DFT results

We ran r2SCAN+rVV10 on a substitutional Mo impurity at the As site in monoclinic As2Se3 (occupying 4e with 3 Se neighbours at an average 2.43 Å) and found that its Mo–Se nearest-neighbour bond length for charge -1 is 2.51 Å, its magnitude of the Mo displacement from its lattice site for defect charge -1 is 0.70 Å, its Mo–As nearest-neighbour bond length for charge -2 is 2.42 Å and its magnitude of the Mo displacement from its lattice site for defect charge -2 is 0.60 Å.